{"compound": "Cs₃YF₆", "space_group": "I4/mmm, #139", "method": "r2SCAN meta-GGA", "principal component of the electric field gradient at the yttrium site [×10²¹ V/m²]": 5.81, "asymmetry parameter of the electric field gradient at Y": 0.00}
{"compound": "LaScSn", "space_group": "P4/nmm", "method": "r2SCAN meta-GGA", "principal component of the electric field gradient at the lanthanum site [×10²¹ V/m²]": 1.70, "asymmetry parameter of the electric field gradient at La": 0.00, "La quadrupolar coupling constant CQ (absolute value) [MHz]": 8.47, "highest NQR transition frequency for La [MHz]": 1.81, "principal component of the electric field gradient at the scandium site [×10²¹ V/m²]": 0.03, "principal component of the electric field gradient at the tin site [×10²¹ V/m²]": 1.39}
{"compound": "PtCu₁₅Zn₄", "space_group": "P4/mmm, #123", "method": "r2SCAN meta-GGA", "width of the hyperbolic region [eV]": 0.00, "⟨ε2^inter⟩ (800–2500 nm)": 27}
{"compound": "magnesium carbonate (MgCO₃)", "space_group": "Pnma, #62", "method": "r2SCAN meta-GGA", "effective mass of electrons [m₀]": 2.00}
{"compound": "Sc₂In₃Al", "space_group": "Cmmm, #65", "method": "r2SCAN meta-GGA", "mean Bader charge on scandium atoms [e]": 1.34, "mean Bader charge on indium atoms [e]": -0.81, "mean Bader charge on aluminum atoms [e]": -0.26}
{"compound": "Y₅V₂O₁₂", "space_group": "C2/m, #12", "method": "r2SCAN+U shifted to the HSE06 gap", "computed absorption onset relative to the band gap [eV]": 0.22, "direct optical absorption onset E_onset at 10 μm⁻¹ [eV]": 1.91, "linear absorption coefficient (direct transitions, 589 nm) [per μm]": 0.027, "η_max of an ideal 0.5 μm thick solar cell (direct transitions only) [%]": 9.3}
{"compound": "Rb2NaBr3", "space_group": "C2/c", "method": "r2SCAN+rVV10", "dNN(Na–Br) [Å]": 3.03, "dNN(Rb–Br) [Å]": 3.32}
{"compound": "Pt₅GeP", "space_group": "P4/mmm, #123", "method": "r2SCAN meta-GGA", "remark": "elastically unstable", "elastic stiffness C11 [GPa]": 285, "elastic stiffness C12 [GPa]": 237, "elastic stiffness C13 [GPa]": 158, "elastic stiffness C33 [GPa]": 300, "elastic stiffness C44 [GPa]": -2.3, "elastic stiffness C66 [GPa]": 126}
{"compound": "Mg4Au3As", "space_group": "R-3m", "method": "r2SCAN meta-GGA", "dNN(Mg–Au) [Å]": 2.75, "dNN(Mg–As) [Å]": 2.86}
{"compound": "TlCaTmBr₆", "space_group": "P3̄1c, #163", "method": "r2SCAN+rVV10", "formation energy per atom [eV per atom]": -1.92}
{"compound": "CuPS₃", "space_group": "C2/m, #12", "method": "r2SCAN+rVV10", "mean Bader atomic volume of copper [Å³]": 11.1, "mean Bader atomic volume of phosphorus [Å³]": 10.6, "mean Bader atomic volume of sulfur [Å³]": 24.3}
{"compound": "Na₄P₄O₈N₄H₄·2H₂O", "space_group": "C2/c, #15", "method": "r2SCAN meta-GGA", "formation energy per atom [eV per atom]": -1.54}
{"compound": "Zr₂V₃Si₄", "space_group": "P2₁/c, #14", "method": "r2SCAN meta-GGA", "unscreened Drude plasma frequency ħω_p [eV]": 2.79, "lowest principal unscreened plasma frequency [eV]": 2.60, "lowest volume plasmon energy Ep [eV]": 19.16, "solar absorptivity of the opaque material [%]": 46, "T_lum (film thickness 10 nm) [%]": 27, "width of the hyperbolic region [eV]": 0.00}
{"compound": "SrLa₂Co₃O₉", "space_group": "P1̄, #2", "method": "r2SCAN+U", "2p-projected electron count per O site in the occupied bands": 5.0, "mean energy of the filled oxygen 2p states measured from the Fermi level [eV]": -2.83}
{"compound": "Fe₄NiPd₃", "space_group": "C2/m, #12", "method": "r2SCAN meta-GGA", "magnetic moment per atom [μB/atom]": 1.73}
{"compound": "K₄Y₃MnTe₈", "space_group": "R3̄m, #166", "method": "r2SCAN+rVV10", "N(EF) with SOC [per eV per atom]": 0.30}
{"compound": "C₂O₅F₂", "space_group": "P4₁2₁2, #92", "method": "r2SCAN+rVV10", "formation energy per atom [eV per atom]": -0.99}
{"compound": "Sr2CoReO6", "space_group": "P21/c", "method": "HSE06 hybrid DFT", "computed bandgap [eV]": 1.03}
{"compound": "Na₃Y₂NpSe₆", "space_group": "C2/m, #12", "method": "r2SCAN+rVV10", "computed bandgap [eV]": 1.24}
{"compound": "Hf₄SiC₂P", "space_group": "P6̄m2, #187", "method": "r2SCAN meta-GGA", "5d-projected electron count per Hf site in the occupied bands": 3.0, "3p-projected electron count per Si site in the occupied bands": 2.8, "mean energy of the filled silicon 3p states measured from the Fermi level [eV]": -2.86, "2p-projected electron count per C site in the occupied bands": 3.3, "mean energy of the filled carbon 2p states measured from the Fermi level [eV]": -3.49, "3p-projected electron count per P site in the occupied bands": 3.8}
{"compound": "TlCrBr₂F", "space_group": "P4/mmm, #123", "method": "r2SCAN+U+rVV10", "electronic DOS at the Fermi energy [per eV per atom]": 0.085}
{"compound": "La₃Sb₂As", "space_group": "Immm, #71", "method": "r2SCAN+rVV10", "mean atomic volume [Å3/atom]": 33.0}
{"compound": "V₁₀Si₆B", "space_group": "P3̄1m, #162", "method": "r2SCAN meta-GGA", "mean atomic volume [Å3/atom]": 12.4}
{"compound": "HfFePt₂", "space_group": "P4/mmm, #123", "method": "r2SCAN meta-GGA", "magnetic moment per atom [μB/atom]": 0.53}
{"compound": "Ra3Mg2Sb4", "space_group": "C2/m", "method": "r2SCAN+rVV10", "electronic DOS at the Fermi energy [per eV per atom]": 0.085}
{"compound": "Gd₅V₂O₁₂", "space_group": "C2, #5", "method": "r2SCAN+U", "electron effective mass along the b axis [m₀]": 2.9, "effective mass mn* for electrons 26° away from the c axis [m₀]": 40}
{"compound": "Ba₂MnSe₂F₂", "space_group": "P4̄m2, #115", "method": "r2SCAN meta-GGA", "principal component of the electric field gradient at the barium site [×10²¹ V/m²]": -2.14, "asymmetry parameter of the electric field gradient at Ba": 0.23, "Ba quadrupolar coupling constant CQ (absolute value) [MHz]": 12.2, "highest NQR transition frequency for Ba [MHz]": 6.17, "principal component of the electric field gradient at the manganese site [×10²¹ V/m²]": 1.19, "asymmetry parameter of the electric field gradient at Mn": 0.00}
{"compound": "NaAgV2O4F4", "space_group": "P2/c", "method": "r2SCAN meta-GGA", "electron DOS mass mde [m₀]": 18, "effective density of states in the conduction band at 300 K [cm⁻³]": 1.9e+21, "gap to the next-higher conduction band [eV]": 0.00, "effective mass of holes [m₀]": 23, "valence band DOS mass [m₀]": 27, "valence band effective density of states Nv at 300 K [cm⁻³]": 3.6e+21}
{"compound": "Y₆InS₄", "space_group": "Cmcm, #63", "method": "HSE06 hybrid DFT", "computed SOC-corrected band gap [eV]": 0.00}
{"compound": "ScPt6Zn", "space_group": "P4/mmm", "method": "r2SCAN meta-GGA", "elastic stiffness C11 [GPa]": 314, "elastic stiffness C12 [GPa]": 180, "elastic stiffness C13 [GPa]": 185, "elastic stiffness C33 [GPa]": 312, "elastic stiffness C44 [GPa]": 114, "elastic stiffness C66 [GPa]": 107}
{"compound": "Ni₈Si", "space_group": "I4/mmm, #139", "method": "r2SCAN meta-GGA", "bulk modulus B [GPa]": 224}
{"compound": "Ti3Au2Al3", "space_group": "Pmmm", "method": "r2SCAN meta-GGA", "mean atomic volume [Å3/atom]": 16.1}